{"compound": "step in which adsorbed N2H4 and adsorbed Cl react to give adsorbed NH2NH and adsorbed HCl on Rh(100)", "method": "RPBE//rev-vdW-DF2", "remark": "only an estimate, as no saddle converged; a reactant or product has no intact minimum", "activation energy relative to the separately adsorbed reactants [eV]": 1.45}
{"compound": "reaction Ir(CH2CHCHCH2)(Cp)* + O* → Ir(CH2CHCHCH2)* + cyclo[CH(O)CHCHCHCH]* on Ir(211) precovered with 7.7 O per nm²", "system": "periodic surface cell of 1.82 square nanometres", "method": "RPBE//rev-vdW-DF2", "remark": "the path's real top is probably higher; only an estimate, as no saddle converged", "activation energy relative to the separately adsorbed reactants [eV]": 2.48}
{"compound": "ALD surface step CH3CH2OH* + O* → CH3CH2O* + OH* on Mo(110) with 10.7 nm⁻² of preadsorbed O", "system": "periodic surface cell of 1.12 square nanometres", "method": "rev-vdW-DF2", "remark": "this method missed its lab check on clean surfaces' barriers; the layer has a lower arrangement that the search missed; the layer rearranges into a higher form than its reference, and a lower one may exist", "activation energy relative to the separately adsorbed reactants [eV]": 0.65, "reverse activation energy relative to the separately adsorbed products [eV]": 1.33, "E_TS(covered) − E_TS(clean), both relative to the gas phase [eV]": 0.73}
{"compound": "step in which adsorbed CHCHCHC and adsorbed O react to give adsorbed CCHCHC and adsorbed OH on Pt(111)", "method": "RPBE//rev-vdW-DF2", "activation energy relative to the separately adsorbed reactants [eV]": 1.58}
{"compound": "reaction Ru(PhEt)(chd)* + O* → Ru(cyclo[CH2CHCHCHCHCH])(PhEt)* + OH* on Ru(10-15) precovered with 5.9 O per nm²", "system": "1.69 nm² cell, PhEt: ethylbenzene, chd: 1,3-cyclohexadiene", "method": "RPBE//rev-vdW-DF2", "remark": "a bond is so stretched that an adsorbate may be little more than its pieces; the layer rearranges into a higher form than its reference, and a lower one may exist; the barrier may be far too high, as the path may not begin at the reactant's lowest pose; the search may have missed a lower arrangement of the layer; a lower path, on which other bonds change too, may exist; only an estimate, as no saddle converged", "activation energy relative to the separately adsorbed reactants [eV]": 1.27}
{"compound": "reaction Mo(N(CH3)2)2* + H* → Mo(N(CH3)2)* + HN(CH3)2* on Mo/Si-terminated tetragonal MoSi2(110)", "method": "r2SCAN+rVV10//rev-vdW-DF2", "remark": "the same calculation in rev-vdW-DF2 missed its lab check; the saddle is only one stage's, and another may be higher; DFT didn't follow the whole path", "activation energy relative to the separately adsorbed reactants [eV]": 1.23}
{"compound": "the reaction H2O* + O* → 2 OH* on Al/Ru-terminated RuAl(110)", "method": "r2SCAN+rVV10//rev-vdW-DF2", "remark": "the same calculation in rev-vdW-DF2 missed its lab check; the slab's lower magnetic state isn't used", "activation energy relative to the separately adsorbed reactants [eV]": 0.31}
{"compound": "the reaction ZrHCpCl2* + H* → ZrCpCl2* + H2* on Al-terminated D023-ZrAl3(110)", "method": "r2SCAN+rVV10//rev-vdW-DF2", "remark": "the same calculation in rev-vdW-DF2 missed its lab check; a lower minimum lies just before the saddle", "activation energy relative to the separately adsorbed reactants [eV]": 1.53}
{"compound": "H2(ads) + Cl(ads) → HCl(ads) + H(ads) on Si/Ti-terminated Ti5Si3(0001)", "method": "RPBE//rev-vdW-DF2", "remark": "the program warned about an electronic state; only an estimate, as no saddle converged", "activation energy relative to the separately adsorbed reactants [eV]": 1.42}
{"compound": "Ni(N,N,N',N'-tetramethylethylenediamine)Cl2* + AlH(CH3)2* → Ni(N,N,N',N'-tetramethylethylenediamine)Cl* + AlH(CH3)2Cl* on Al-terminated NiAl(100)", "system": "tmeda: tetramethylethylenediamine", "method": "optB88-vdW//rev-vdW-DF2", "remark": "the same calculation in rev-vdW-DF2 missed its lab check; the barrier may be far too high, as the path may not begin at the reactant's lowest pose; only an estimate, as no saddle converged", "activation energy relative to the separately adsorbed reactants [eV]": 0.31}